DFT results

RbAtBr4 in C2/c was studied in HSE06, where its theoretical bandgap energy equals 2.81 eV. CaSn2P2 in P63/mmc was studied in r²SCAN+rVV10 shifted to the HSE06 gap, where its RI (long-wavelength limit) equals 3.12, its ion-clamped dielectric constant equals 9.76, its refractive index at a wavelength of 589 nm equals 3.82, its long-wavelength Δn equals 0.266, its 589 nm birefringence equals 0.365 and its photon energy at which the direct absorption coefficient reaches 1 μm⁻¹ equals 1.86 eV. La2AgAu4Zn3 in P-4m2 was studied in r2SCAN, where its ε′(633 nm) equals -11 and its imaginary permittivity ε″ at 633 nm equals 12. Zr3IrN in Cmcm was studied in r2SCAN, where its absorption cross section per unit volume of a small sphere in water from 400 to 700 nm equals 17 μm²/μm³ and its absorption cross section per unit volume of a small sphere in water from 700 to 1350 nm equals 4.7 μm²/μm³. CaPt5Sn2 in Immm was studied in r2SCAN, where its Fermi-level DOS projected onto Ca 3d orbitals (per eV per Ca atom) equals 0.26, its Fermi-level DOS projected onto Pt 5d orbitals (per eV per Pt atom) equals 0.28, its Fermi-level DOS projected onto Sn 5s orbitals (per eV per Sn atom) equals 0.053 and its Fermi-level DOS projected onto Sn 5p orbitals (per eV per Sn atom) equals 0.33. Within r²SCAN+rVV10, Sr6Sn2ON in Fm-3m is found to have a Fermi-level DOS projected onto Sr 4d orbitals (per eV per Sr atom) of 0.33, a Fermi-level DOS projected onto Sn 5s orbitals (per eV per Sn atom) of 0.005, a Fermi-level DOS projected onto Sn 5p orbitals (per eV per Sn atom) of 1.39, a Fermi-level DOS projected onto O 2p orbitals (per eV per O atom) of 0.024 and a Fermi-level DOS projected onto N 2p orbitals (per eV per N atom) of 0.077. Sc5PdIn4 in P4/mmm was studied in r2SCAN, where its n(In 5p) per atom summed over filled states equals 2.5 and its mean energy of the filled indium 5p states measured from the Fermi level equals -2.54 eV. ZnTiSb(PO4)3 in R3c was studied in HSE06, where its theoretical bandgap energy equals 2.36 eV. Within r²SCAN + spin-orbit coupling, SnGeS2 in Pmn21 is found to have a r²SCAN bandgap including SOC of 1.03 eV. Cs2CdO2 in C2/m was studied in r²SCAN+rVV10, where its electron DOS mass m_de equals 0.55 m_e, its conduction band effective density of states N_c at 300 K equals 1e+19 cm⁻³, its splitting between the lowest and second-lowest conduction bands equals 1.53 eV, its hole mass equals 4.5 m_e, its m_dh* equals 7.6 m_e and its valence band effective density of states N_v at 300 K equals 5.3e+20 cm⁻³. Within r2SCAN, Hf3Fe4P4 in Immm is found to have a heat of formation of -0.82 eV/atom. TiV2W in Fm-3m was studied in r2SCAN, where its avg. Bader vol. (Ti) equals 10.8 Å^3, its avg. Bader vol. (V) equals 12.5 Å^3 and its avg. Bader vol. (W) equals 24.3 Å^3. Pt8Sn in I4/mmm was studied in r2SCAN, where its lightness in the CIE L*a*b* color space equals 84, its CIELAB red-green coordinate a* equals 1, its CIELAB b* equals 4 and its C*_ab equals 4. AgCuVO4 in Pnma was studied in r2SCAN, where its m_h* along a equals 4.1 m_e, its b-axis hole effective mass equals 8.5 m_e and its m_h* along c equals 8.5 m_e. Within r²SCAN+rVV10, La6P5Te in C2/m is found to have an interband imaginary permittivity ε″ at 3 eV of 7.5 and an interband imaginary permittivity ε″ at 5 eV of 7.3. Ta2CTe2 in P-3m1 was studied in r²SCAN+rVV10, where its interband imaginary permittivity ε″ at 0.5 eV equals 36, its interband imaginary permittivity ε″ at 0.75 eV equals 28, its interband imaginary permittivity ε″ at 1 eV equals 22, its interband imaginary permittivity ε″ at 1.25 eV equals 18, its interband imaginary permittivity ε″ at 1.5 eV equals 22 and its interband imaginary permittivity ε″ at 2 eV equals 10.